[r2SCAN+rVV10] Ge₁₁Mg₄Se₂₄Sn (#146): density = 5.01 g/cm^3, ΔE vs. competing phases = 39 meV atom⁻¹, cohesive energy of the solid = 3.51 eV/atom
[r²SCAN] O₁₆Sn₇Ti (#71): computed E_g = 2.33 eV
[r2SCAN+rVV10] S₁₆Ta₉ (#186): E_form = -1.19 eV/atom
[r²SCAN] strontium metatantalate (#162), (112̄2)-oriented surface: surface formation energy = 0.88 J/m^2
[r²SCAN] AgBiGa₄Ni₃Rh₂ (#129): magnetization M = 0.00 μB/atom
[HSE06] Bi₂NiO₁₄Se₂Te (#163): computed E_g = 1.71 eV
[r²SCAN] Co₂GaY (#225): computed E_g = 0.00 eV
[PBEsol against the same mixture relaxed again] N₄TiVZr₂ (#166), compare: mixture: E(compound) − E(competing-phase mixture) in PBEsol = 116 meV atom⁻¹
[r2SCAN+rVV10] GaInTe₂ (#160): average volume per atom = 33.2 Å³ per atom
[r²SCAN] Au₂N₄Zr₅ (#166): average volume per atom = 14.3 Å³ per atom
[r²SCAN] zinc orthovanadate (#14): magnetization M = 0.00 μB/atom
[r²SCAN] Y5Pd2Cu2 (I4/mmm), (001) surface: surface formation energy = 0.83 J/m^2